Sr$_{3}$TiSiO$_{7}$ in I4mm was studied in MACE-MPA-0+D3(BJ) (machine-learned potential), where its softest optical mode frequency at q = 0 (negative if unstable) equals -119.8 cm^-1.
HfTaS2Se2 in C2/m (biaxially strained by -0.75% in the (100) plane) was studied in r2SCAN+D3(BJ), where its calculated E$_{g}$ equals 0.00 eV.